We ran PBEsol on r2SCAN geometries on Si on Hf's site (2.8 Å into the monoclinic HfO2(010) from the electrode's outer plane; nearest its centre are Si at 0.0 Å, O at 1.7 Å and O at 1.8 Å) in a stack of monoclinic HfO2(010) between tungsten(110) electrodes (remark: atoms' shifts narrowly missed their lab check; one small model of the interface; includes a wider rearrangement of the stack; atoms move off their sites) and found that its defect-induced initial-state Hf 4f core-level shift for one atom 3.3 Å from the defect center is 0.07 eV, its defect-induced initial-state Hf 4f core-level shift for one atom 3.4 Å from the defect center is 0.04 eV, its defect-induced O 1s core-level binding energy shift (initial-state approximation, mean of 2 atoms at 3.5 Å from the defect centre, lower-valued of 2 groups there) is 0.03 eV, its defect-induced O 1s XPS binding energy shift in the initial-state approximation for the one atom of the higher-valued of 2 types located 3.5 Å from the center of the defect is 0.09 eV, its defect-induced initial-state O 1s core-level shift for one atom 3.6 Å from the defect center is -0.02 eV and its defect-induced initial-state W 4f core-level shift for one atom 3.6 Å from the defect center is -0.09 eV.
When an O dangling bond (backed by one Hf) (charge -1; 2.0 Å into the amorphous HfO2 from the interface; nearest its centre are O at 0.0 Å, Hf at 1.9 Å and Hf at 2.1 Å) in a stack of amorphous HfO2 on monolayer WS2 is calculated with PBEsol on HSE06+D3(BJ) geometries (remark: atoms' shifts narrowly missed their lab check; one small model of the interface), the defect-induced Hf 4f XPS binding energy shift in the initial-state approximation for the one atom of the higher-valued of 2 types located 3.6 Å from the center of the defect is -0.06 eV, the defect-induced initial-state S 2p core-level shift for one atom 3.9 Å from the defect center is -0.08 eV, the defect-induced initial-state Hf 4f core-level shift for one atom 3.9 Å from the defect center is -0.13 eV and the defect-induced initial-state O 1s core-level shift for one atom 4.0 Å from the defect center is -0.20 eV.